Simulation summary

aqueous cleavage of the Si-N bond of SiCl(OH)2-NHSiH3 (a cluster model of nitride with leftover Cl) by HF with H3PO4, with 3 extra water molecules treated explicitly, 1 mol L⁻¹ preassembled etchant, via an associative pathway; PBE0-D3(BJ)/SMD//B3LYP-D4 (remark: this method missed its lab check); free energy of the adduct INT4 relative to the isolated reactants at 25 °C -12.7 kJ/mol; relative free energy ΔG of the Si–N bond-breaking transition state TS5 at 25 °C (separated reactants taken as zero) 12.6 kJ/mol; ΔG of the product complex vs. separated reactants (25 °C) -42.9 kJ/mol
the aqueous cleavage of the Si-O bond of Si(OH)3-OAl(OH)3⁻ (a cluster model of a silicate of Al) by HF with H3O⁺, 3 further explicit waters, etchant at 1 mol/L, its parts already together, associative path; PBE0-D3(BJ)/SMD//B3LYP-D4 (remark: this method missed its lab check; includes the metal's uptake of water; the metal may hold too few waters; forms with a further bridge, which can be much lower, were left out); free energy of the adduct INT4 relative to the isolated reactants at 25 °C -14.3 kJ/mol; ΔG of the product complex vs. separated reactants (25 °C) -41.3 kJ/mol
acetic-acid cleavage of the Si–N bond in SiF₃–N(SiH₃)₂ (Si3N4 cluster model) in aqueous solution, associative pathway, 3 additional explicit waters, etchant concentration 1 mol/L; ωB97M-V/C-PCM//B3LYP-D4 (remark: this method missed its lab check); free energy of the adduct INT4 relative to the isolated reactants at 25 °C 9.5 kJ/mol; ΔG(TS5) relative to the separated reactants, Si-N bond breaking with H transfer, 25 °C 28.9 kJ/mol; ΔG of the product complex vs. separated reactants (25 °C) 5.1 kJ/mol
breaking of the Ge-O bond of Ge(OH)F₂-OSiH₃ by a H₂O₂ molecule whose O-O bond stays intact, in aqueous solution, a cluster model of SiGe's oxide, associative pathway, 3 additional explicit waters, etchant concentration 1 mol/L; r2SCAN-D4/SMD//B3LYP-D4 (remark: this method missed its lab check); free energy of the adduct INT4 relative to the isolated reactants at 25 °C 4.3 kJ/mol; relative free energy ΔG of the Ge–O bond-breaking transition state TS5 at 25 °C (separated reactants taken as zero) 18.3 kJ/mol; ΔG of the product complex vs. separated reactants (25 °C) 3.7 kJ/mol
aqueous-phase rupture of the Ge–N linkage in GeF₃-NHGe(OH)₃, a molecular model of surface-oxidised germanium nitride, by water alone, in neat water with 3 additional explicit waters, associative route; ωB97M-V/SMD//B3LYP-D4 (remark: this method missed its lab check); free energy of the adduct INT4 relative to the isolated reactants at 25 °C -56.9 kJ/mol; relative free energy ΔG of the Ge–N bond-breaking transition state TS5 at 25 °C (separated reactants taken as zero) -14.4 kJ/mol; ΔG of the product complex vs. separated reactants (25 °C) -70.4 kJ/mol
Ge silicate Ge-O scission by HF with H₃O⁺ (aqueous, cluster model GeF₃-OSi(OH)₃), with 3 extra water molecules treated explicitly, 1 mol L⁻¹ preassembled etchant, via an associative pathway; PBE0-D3(BJ)/SMD//B3LYP-D4 (remark: this method missed its lab check); free energy of the adduct INT4 relative to the isolated reactants at 25 °C -1.1 kJ/mol; relative free energy ΔG of the Ge–O bond-breaking transition state TS5 at 25 °C (separated reactants taken as zero) 17.0 kJ/mol; ΔG of the product complex vs. separated reactants (25 °C) -2.8 kJ/mol